Simulation summary

When neutral Mn on the Cr site in Mn₂Cr₃AlS₈ (R-3m) (28-site supercell, all Δμ = 0 relative to the elemental phases) is calculated with HSE06 hybrid DFT (remark: doubtful: it includes the strain energy of another functional's geometry), the formation energy is 1.11 eV.
When neutral Mg on the Cu site (6-fold site) in MgCu₂O₄ (Imma) (28-site supercell, all Δμ = 0 relative to the elemental phases) is calculated with r2SCAN meta-GGA (remark: doubtful), the formation energy is -3.50 eV.
When a neutral La vacancy defect in LaY₃O₆ (R3) (70-site supercell, all Δμ = 0 relative to the elemental phases) is calculated with r2SCAN meta-GGA, the formation energy is 12.94 eV.
We ran r²SCAN+rVV10 on a neutral Hg vacancy defect (site 1 of 4) in Hg₇STe₆ (I-4m2) (28-site supercell, all Δμ = 0 relative to the elemental phases) (remark: doubtful: it includes the strain energy of another functional's geometry) and found that its formation energy is 1.82 eV.
When a neutral O vacancy (site 1 of 3) in α-BaZrP2O8 (C2/m) (36-atom cell, from the pure elements) is calculated with BLYP (remark: doubtful: it includes the strain energy of another functional's geometry), the formation energy is 4.40 eV.
We ran BLYP on a neutral Pd vacancy defect in Pd₂AuZn₆ (P-62m) (27-site supercell, all Δμ = 0 relative to the elemental phases) (remark: doubtful: it includes the strain energy of another functional's geometry) and found that its formation energy is 0.68 eV.
When the neutral Li interstitial in GaAlBP₃ (Cm) (36-site supercell, all Δμ = 0 relative to the elemental phases) is calculated with HSE06 hybrid DFT (remark: doubtful: it includes the strain energy of another functional's geometry), the formation energy is 1.13 eV.
When a neutral La vacancy defect in LaRu₂Sb₂ (P4/nmm) (30-site supercell, all Δμ = 0 relative to the elemental phases) is calculated with PET-OMAD-S (machine-learned potential), the formation energy is 3.90 eV.
We ran r²SCAN+D4 on a neutral P vacancy defect (site 1 of 3) in ordered InP₀.₃₇₅As₀.₆₂₅ (R3m) (48-site supercell, all Δμ = 0 relative to the elemental phases) (remark: doubtful: it includes the strain energy of another functional's geometry) and found that its formation energy is 2.87 eV.
When a neutral S vacancy (site 4 of 7) in Hf3ZrS7Se (P3m1) (36-atom cell, from the pure elements) is calculated with rVV10, the formation energy is 4.09 eV.
We ran DFT (PBEsol) on the neutral F interstitial in LiMnBO₃ (lithium manganese borate) (P-6) (36-site supercell, all Δμ = 0 relative to the elemental phases) (remark: not the ground state) and found that its formation energy is -2.28 eV.
We ran DFT (PBEsol) on a neutral Ti vacancy (site 3 of 3) in Ti3Ta2Nb2Ru7 (Pm) (28-atom cell, from the pure elements) and found that its formation energy is 3.20 eV.
When the neutral Cu interstitial in Ba₃Sr₃As₄P₂ (P-62m) (36-site supercell, all Δμ = 0 relative to the elemental phases) is calculated with r²SCAN+D4+SOC (remark: doubtful: it includes the strain energy of another functional's geometry), the formation energy is 1.92 eV.
We ran HSE06 hybrid DFT on a neutral N interstitial in RuCo2NiAl4 (P4/mmm) (32-atom cell, from the pure elements) (remark: doubtful: it includes the strain energy of another functional's geometry) and found that its formation energy is 1.94 eV.
We ran PET-OMat-S (machine-learned potential) on a neutral Rh self-interstitial in Rh₂AgSe₄ (I4₁/amd) (28-site supercell, all Δμ = 0 relative to the elemental phases) and found that its formation energy is 1.05 eV.
When neutral Y on the I site (site 3 of 5) in Y₆CoI₁₀ (P-1) (34-site supercell, all Δμ = 0 relative to the elemental phases) is calculated with r²SCAN+rVV10 (remark: doubtful: it includes the strain energy of another functional's geometry), the formation energy is 4.64 eV.
We ran DFT-LDA on neutral W on the Hf site in Hf₂WGa₂ (P4/mbm) (30-site supercell, all Δμ = 0 relative to the elemental phases) (remark: doubtful: it includes the strain energy of another functional's geometry) and found that its formation energy is 1.50 eV.
We ran r²SCAN+SOC on a neutral Mg vacancy defect (10-fold site) in Mg₃La₄Co₂ (P2/m) (36-site supercell, all Δμ = 0 relative to the elemental phases) (remark: doubtful: it includes the strain energy of another functional's geometry) and found that its formation energy is 1.17 eV.
We ran r2SCAN meta-GGA on a neutral Hf vacancy defect in Mg₃HfPd₄ (P4/mmm) (32-site supercell, all Δμ = 0 relative to the elemental phases) and found that its formation energy is 2.04 eV.
We ran PET-MAD-S 1.6 (machine-learned potential) on a neutral Sc-on-Pd antisite (10-fold site) in ScPd5Sb (P4/mmm) (28-atom cell, from the pure elements) and found that its formation energy is 0.03 eV.
We ran r2SCAN meta-GGA on neutral P on the Pt site in Y₈Pt₃PSe₄ (R-3m) (32-site supercell, all Δμ = 0 relative to the elemental phases) (remark: doubtful: it includes the strain energy of another functional's geometry) and found that its formation energy is -1.57 eV.
When a neutral Co interstitial in Co2Al2Ge (P-3m1) (30-atom cell, from the pure elements) is calculated with DFT-LDA (remark: doubtful: it includes the strain energy of another functional's geometry), the formation energy is -0.93 eV.
When a neutral Zn vacancy defect in Zr₂ZnN (P6₃/mmc) (32-site supercell, all Δμ = 0 relative to the elemental phases) is calculated with r2SCAN meta-GGA, the formation energy is 2.20 eV.
When a neutral Cu vacancy defect in PdAu₃Cu₂In₃ (P-62m) (27-site supercell, all Δμ = 0 relative to the elemental phases) is calculated with PET-OMat-S (machine-learned potential), the formation energy is -0.11 eV.